Calculated properties

According to r2SCAN+rVV10 shifted to the HSE06 gap, Al1 Ga1 Se3 in Cmc21 has a computed onset–gap separation (E_onset − E_gap) of 0.31 eV, a threshold energy for direct absorption of 10 per micrometer of 3.61 eV, a direct absorption coefficient at 589 nm of 0.00 per μm and a theoretical maximum power conversion efficiency of a 0.5 μm thick solar cell from direct absorption of 5.2 %. At the r²SCAN level, Mg1 Sn5 in C2/m shows an ε″ (interband, 0.5 eV) of 177, an ε″ (interband, 0.75 eV) of 125, an ε″ (interband, 1 eV) of 86, an ε″ (interband, 1.25 eV) of 59, an ε″ (interband, 1.5 eV) of 39 and an ε″ (interband, 2 eV) of 22. According to r²SCAN, Ag6 In1 Sb1 in Pmm2 has a color coordinate L* of 85, an a* value of 0.00, a b* value of 4 and a C*ab of 4. According to r²SCAN, La10 Si5 Zn1 in Fmm2 has a ρ × λ (worst axis) of 49.2 ×10⁻¹⁶ Ω m² and a spin polarization of the current of 17 %. According to r²SCAN, Ga2 In2 Mg5 in Cmce has an In 5s projected DOS at the Fermi level (states/eV per In atom) of 0.097, an In 5p projected DOS at the Fermi level (states/eV per In atom) of 0.64, a Ga 4s projected DOS at the Fermi level (states/eV per Ga atom) of 0.086 and a Ga 4p projected DOS at the Fermi level (states/eV per Ga atom) of 0.71. According to r2SCAN+rVV10, Se6 Ti1 V2 in C2/m has a bare plasma frequency ωpl of 1.91 eV, a Fermi-surface rms average of vF of 3.38 ×10⁵ m/s, a product of resistivity and mean free path of 57.7 ×10⁻¹⁶ Ω m², a lowest free-carrier plasma energy of 0.31 eV, an ωp,max of 2.52 eV and a ρ0λ along the best axis of 33.0 ×10⁻¹⁶ Ω m². According to HSE06, BaCu2(TeO3)2Cl2 in P21 has a computed energy band gap of 3.38 eV. At the r²SCAN level, CuMnIn4S8 in R3m shows a magnetic moment on the copper atom of -0.15 Bohr magnetons and a magnetic moment on the manganese atom of 3.99 Bohr magnetons. According to r²SCAN, Ba1 Ni1 P2 V1 in I-4m2 has a C11 of 156 GPa, a C12 of 42.1 GPa, a C13 of 51.8 GPa, a C33 of 108 GPa, a C44 of 39.1 GPa and a C66 of 60.1 GPa. At the r²SCAN level, Au2 Ga2 Hf1 La1 in P-6m2 shows an optical reflectivity R at 450 nm of 43 %, an optical reflectivity R at 550 nm of 46 %, an optical reflectivity R at 633 nm of 47 % and an optical reflectivity R at 650 nm of 48 %. At the r2SCAN+rVV10 level, GaCr4Te8 in F-43m shows a saturation magnetization of 0.37 T and a spin polarization at the Fermi level of 68 %. According to r2SCAN+rVV10, Bi2 Cs2 Li1 Sc1 in Ibam has an average QTAIM charge of Cs of 0.68 e, an average QTAIM charge of Li of 0.87 e, an average QTAIM charge of Sc of 1.51 e and an average QTAIM charge of Bi of -1.87 e. At the r²SCAN level, N3 P1 Sr2 in Cmce shows a Pugh's ductility index (B/G) of 1.71, a speed of sound (longitudinal) of 6.46 km s⁻¹, a transverse speed of sound of 3.71 km s⁻¹, a mean sound speed of 4.12 km s⁻¹, a Debye temp. of 503 K and a lower limit of lattice thermal conductivity of 1.3 W m-1 K-1. According to r2SCAN+rVV10, Cl5 Nb1 S1 Tl2 in I4mm has an electric field gradient Vzz at Tl of 4.35 ×10²¹ V/m², a thallium electric field gradient (EFG) asymmetry parameter of 0.15, an electric field gradient Vzz at Nb of -6.71 ×10²¹ V/m², a niobium electric field gradient (EFG) asymmetry parameter of 0.00, an absolute value of eQV_zz/h at the niobium nucleus of 51.9 MHz and a highest nuclear quadrupole resonance frequency of niobium of 8.66 MHz. At the r²SCAN level, O6 S1 Sr3 in Cmc21 shows a Bader volume averaged over Sr sites of 19.2 Å^3, a Bader volume averaged over S sites of 3.7 Å^3 and a Bader volume averaged over O sites of 18.1 Å^3. According to r²SCAN, Ge1 S6 Ta3 in P63/mcm has an atomic volume of 19.7 Å^3/atom.